Computed values

DFT (r2SCAN) predicts that SrAgIrF6 (P-31c) has a mean Bader atomic volume of silver of 19.7 Å3, a mean Bader atomic volume of strontium of 17.2 Å3, a mean Bader atomic volume of iridium of 14.4 Å3 and a mean Bader atomic volume of fluorine of 12.6 Å3.

r2SCAN+rVV10 gives Na$_2$Ag$_2$ThSe$_4$ (C2/m) an average Bader charge of Na of 0.87 e, an average Bader charge of Ag of 0.18 e, an average Bader charge of Th of 2.19 e and an average Bader charge of Se of -1.07 e.

DFT (r2SCAN) gives La$_2$Ga$_3$Al$_2$ (Cmcm) a lanthanum 5d occupation number per atom of 2.2, a centroid of the occupied La 5d PDOS (E$_F$ = 0) of -2.04 eV, a lanthanum 4f occupation number per atom of 0.1, a centroid of the occupied La 4f PDOS (E$_F$ = 0) of -1.58 eV, a gallium 4s occupation number per atom of 1.0 and a centroid of the occupied Ga 4s PDOS (E$_F$ = 0) of -6.74 eV.

DFT (r2SCAN) gives La$_2$Ag$_3$AuSn$_4$ (P-4m2) an average Bader charge of La of 1.56 e, an average Bader charge of Ag of -0.57 e, an average Bader charge of Au of -0.98 e and an average Bader charge of Sn of -0.11 e.

DFT (r2SCAN) gives SrPdSnGe$_2$ (I4mm) an elastic tensor component C$_{11}$ of 98.4 GPa, an elastic tensor component C$_{12}$ of 62.4 GPa, an elastic tensor component C$_{13}$ of 60.2 GPa, an elastic tensor component C$_{33}$ of 104 GPa, an elastic tensor component C$_{44}$ of 27.4 GPa and an elastic tensor component C$_{66}$ of 25.8 GPa.

DFT (r2SCAN) predicts that Y$_3$Ni$_2$Cu$_4$ (C2/m) has an average Bader charge of Y of 1.69 e, an average Bader charge of Ni of -0.96 e and an average Bader charge of Cu of -0.79 e.

r2SCAN+rVV10 predicts that Ag2SnGeSe4 (Pmn21) has an average Bader charge of Ag of 0.34 e, an average Bader charge of Sn of 0.96 e, an average Bader charge of Ge of 1.00 e and an average Bader charge of Se of -0.66 e.

r2SCAN+rVV10 gives K3NaNp2Se6 (C2/m) an enthalpy of formation of -1.63 eV per atom.

r2SCAN+rVV10 predicts that CaCl$_2$·4H$_2$O (P2$_1$/c) has a hole effective mass along b of 1.9 mₑ, a m$_h$* along [101] of 12 mₑ and an effective mass of holes at 21° to the a-axis of 28 mₑ.

DFT (r2SCAN) predicts that CaLaPd4Al2 (P-6m2) has a Ca-site V$_{zz}$ of -2.37 ×10²¹ V/m², a calcium electric field gradient (EFG) asymmetry parameter of 0.00, a magnitude of C$_Q$(Ca) of 2.34 MHz, a max. NQR freq. (Ca) of 0.501 MHz, a La-site V$_{zz}$ of -12.7 ×10²¹ V/m² and a lanthanum electric field gradient (EFG) asymmetry parameter of 0.00.

DFT (r2SCAN) gives Ca$_2$PdZn$_6$ (P-3m1) a palladium 4d occupation number per atom of 9.6, a centroid of the occupied Pd 4d PDOS (E$_F$ = 0) of -3.17 eV, a zinc 3d occupation number per atom of 10 and a centroid of the occupied Zn 3d PDOS (E$_F$ = 0) of -7.52 eV.

DFT (r2SCAN) predicts that KMgIrH$_6$ (P312) has an electron density-of-states effective mass of 1.7 mₑ, an effective conduction band density of states (300 K) of 5.5e+19 cm^-3, an energy difference between the first and second conduction bands of 1.47 eV, a m$_h$* of 19 mₑ, a hole DOS mass m$_{dh}$ of 34 mₑ and a VB effective density of states at 300 K of 4.9e+21 cm^-3.

DFT (r2SCAN) predicts that CaPdZn$_2$Ge (Imm2) has a palladium 4d occupation number per atom of 9.5, a centroid of the occupied Pd 4d PDOS (E$_F$ = 0) of -3.22 eV, a zinc 3d occupation number per atom of 10, a centroid of the occupied Zn 3d PDOS (E$_F$ = 0) of -7.47 eV, a germanium 4s occupation number per atom of 1.7 and a centroid of the occupied Ge 4s PDOS (E$_F$ = 0) of -8.76 eV.

DFT (r2SCAN) gives Cd$_2$PaVO$_6$ (R3) an effective mass of conduction electrons within the a–b plane of 0.76 mₑ and an effective electron mass in the c direction of 1.8 mₑ.

DFT (r2SCAN) predicts that KCu3O2(AsO4)2 (C2/m) has an enthalpy of formation of -1.01 eV per atom.

r2SCAN+rVV10 predicts that PtRhSe4 (P2/m) has a bulk elastic modulus of 68 GPa.